Simulation summary

Within r2SCAN, the recoil ejection of SiF from the surface of clean Si(100)-p(2×2) buckled-dimer surface after addition of 1.7 F atoms per nm² (SiF group with 3 Si–Si bonds to the solid and its Si at 1.51 Å below the outermost atom, launched as a whole along the outward normal, 1.18 nm² surface cell, T = 0 K) (remark: this method missed its lab check on differences between elements' cohesive energies) is found to have an energy to remove a neutral SiF fragment to infinity without any relaxation of 6.03 eV.